- a-InGaZnO4 functionalized with OH at 6.9 groups/nm², surface O atom (bonded to Ga, and to Si of the adsorbate; 0.1 Å above the adsorbate-free surface's top heavy atom) beside the adsorbed product of the step O-H* + SiH3(NiPr2) → O-SiH3* + HNiPr2, coverage 0.86 × 10¹⁴ cm⁻²: r²SCAN+rVV10 (remark: one small patch, and a learned potential made the glass; the surface is metastable, as it has a lower form; the product may have lower forms) interatomic distance between bonded O and Ga atoms 1.79 angstrom, O–Si(ads) bond length 1.62 angstrom